tungstenite (WS₂) (P6₃/mmc, No. 194), complex of Nb incorporated on the W sublattice and a H interstitial, 2H polytype, experimental lattice, charge 0, C2v symmetry
functional: DFT-PBEsol
average distance between the defect H atom and 2 neighboring W atoms: 1.839 Å